First-principles data

DFT (r2SCAN) run on BaCa5Ga2O2 (I4/mmm) finished: density = 3.631 g/cm3, average distance from each atom to its closest neighbor = 2.618 angstrom, lattice parameter along the a axis = 6.735 angstrom, cell parameter along the c axis = 10.27 angstrom, average distance between Ca and its 2 nearest neighbours = 2.393 angstrom, average distance between Ba and its 2 nearest neighbours = 2.708 angstrom